Calculated properties

- scheelite-type LiScF4, (001) face, 12.5 Å film: r2SCAN+rVV10 γ_surf 0.68 J/m^2
- Ag5Cu4 (space group Fmm2), (010) surface, 5.9 Å film: PBEsol calculated E_gap 0.00 eV
- HgSnAs2 (space group I-42d, no. 122), In substituting for Sn, 1 in 8: LDA (remark: doubtful: it includes the strain energy of another functional's geometry) energy of substitution 0.05 eV
- KBiSSe (space group R3m, no. 160): DD-RSH-CAM calculated widest band gap in the vicinity of the Fermi level 2.045 eV, calculated gap between the highest occupied and lowest unoccupied levels 2.045 eV
- Pb6CdSnS8 (space group P2/m, no. 10), neutral S vacancy (next to 5 Pb and 1 Sn), 32-atom cell, from the pure elements: PET-MAD-S 1.6 (machine-learned potential) formation energy 2.64 eV
- YZnGa3 (space group I4mm, no. 107), (100) face, 12.5 Å film: HSE06 DOS near EF (about ±0.2 eV) 0.214 states/eV per atom
- Zr3CP (space group Cmcm, no. 63): WC calculated E_gap 0.00 eV
- CuMnTe2 (space group P-4m2): PBEsol+DMFT largest screened d-shell local moment in the paramagnetic phase 4.105 Bohr magnetons, largest instantaneous d-electron local moment 4.188 Bohr magnetons
- NbTi3Si3Ge (space group Pm, no. 6), neutral Nb vacancy, 32-atom cell, from the pure elements: SG4 (remark: doubtful: it includes the strain energy of another functional's geometry) formation energy 1.69 eV
- Al2B6P2Sb5As (space group Cm, no. 8): HSE06 calculated E_gap 0.00 eV
- TiNb2C (space group P63/mmc), (10-10) surface, 13.3 Å film: HISS DOS near EF (about ±0.2 eV) 0.560 states/eV per atom
- Ca2MnIr4P3 (space group P-4m2, no. 115): PET-OMat-S (machine-learned potential) (remark: not the ground state) bulk elastic modulus 148 GPa
- MnAgIn2Se4 (space group I-42m, no. 121): MACE-MPA-0 (machine-learned potential) shear modulus (VRH average) 6.58 GPa, Hill-averaged Young's modulus 18.58 GPa, stiffness matrix element C11 41.80 GPa, stiffness matrix element C12 32.45 GPa, stiffness matrix element C13 32.03 GPa, stiffness matrix element C33 41.93 GPa
- MnSe (space group I-4m2, no. 119), Fe substituting for Mn, 1 in 16: AM05 calculated widest band gap in the vicinity of the Fermi level 0.774 eV, calculated gap between the highest occupied and lowest unoccupied levels 0.000 eV [measured: undoped MnSe (NaCl type, Fm-3m): band gap = 2.5 eV]
- V3CrMn (space group Cmcm, no. 63), (001) face, 6.1 Å film: PET-OMat-S (machine-learned potential) γ_surf 2.89 J/m^2
- Cs2RhF4Cl2 (space group I4/mmm, no. 139): MS1 calculated widest band gap in the vicinity of the Fermi level 1.748 eV, calculated gap between the highest occupied and lowest unoccupied levels 0.628 eV